First-principles data

Compound; Space group; System; Functional; Remark; Conduction band minimum below the vacuum level [eV]
AsP5; -; freestanding sheet; DFT-LDA; doubtful; 4.4
FrLuS2; -; (11-20) film, about 8 Å thick (on the ordered crystal's own axes), with Cs for the outermost Fr; SG4; -; 1.7
Sc2BiSbTe6; Pm, #6; freestanding sheet, N = 2 layers; r2SCAN+rVV10; doubtful; 3.5
MgZn3Se3Te; R3m, #160; (11-20) surface, film thickness 6.2 Å; HSE06 hybrid DFT; doubtful: the k-points may have missed a band edge, or a crossing of bands; 3.2
BaZnTiSe4; P4/nbm, #125; (100) surface, film thickness 16.3 Å; vdW-DF-cx; -; 4.2
SrBiO2Cl; P21/m; (010) surface, 6.3 Å film; HSE06 hybrid DFT; -; 1.5
PbSn2S2Se; Cmc2_1, #36; (110) surface, film thickness 17.0 Å; DFT-LDA; doubtful: the cells may differ in a second way, such as a distortion that only some of them made, so their differences needn't come from the stated change; 3.9
Sr2CdO3; P-3m1; (10-10) surface, 15.4 Å film; r2SCAN meta-GGA; doubtful: the cells may differ in a second way, such as a distortion that only some of them made, so their differences needn't come from the stated change; 1.9
ZrSnO4; I-4m2, #119; (100) surface, film thickness 5.9 Å; r2SCAN meta-GGA; -; 3.6
RbAgH2Br4; I222; (010) surface, 12.1 Å film; TASK; -; 1.3
RbMgRhCl6; P312, #149; (11-20) surface, film thickness 12.5 Å; TM; -; 5.4
SrAg2Te2; C2/c, #15; (001) surface, film thickness 6.8 Å; HSE06 hybrid DFT; -; 3.3